Calculated properties

PbSrHf₂O₆ (Fm3̄m) was studied in DFT (PBEsol), where its average volume per atom equals 14.0 Å³/atom.
LiCdH₂ (P4/mmm) (at 5 gigapascals) was studied in SevenNet-l3i5 (machine-learned potential), where its average volume per atom equals 10.3 Å³/atom.